DFT results

crystal & space group & method & remark & ΔE_mix vs. R3̄m Zr₂CrMn₃ and R3̄m Hf₂CrMn₃ [meV/atom] \\
\hline
HfZrCrMn₃ & R3m & DFT-r2SCAN & doubtful: it includes the strain energy of another functional's geometry & 1.581 \\